According to DFT (LDA), orthorhombic Ga$_{6}$CdMgBa$_{2}$ (space group C222, #21) has a computed band gap of 0.00 eV.

At the OFR2 level, orthorhombic PdIrLa$_{2}$ (space group Amm2, #38) shows a density of states within about 0.2 eV of the Fermi level of 0.572 states/eV per atom and a mean Fermi velocity of 5.242 10⁵ m/s.

At the DFT (LDA) level, trigonal Sn$_{2}$TiTe$_{6}$ (space group P$\bar{3}$1m, #162) (remark: doubtful: it relaxed to a cell whose proportions differ from the given one's by over 8%) shows a volume of 29.1 Å³ per atom.

According to DFT-r2SCAN, B2PSb (space group R3m) (+1.5% uniaxial strain along [0001]) has a lowest optical phonon at the zone centre (negative if imaginary) of 86.56 cm⁻¹, a mean lattice thermal conductivity at 300 K of 105.9 W/(m K), a lattice thermal conductivity across the c axis at 300 K of 137.9 W/(m K) and a mean lattice thermal conductivity at 300 K with a single isotope of each element of 126.3 W/(m K).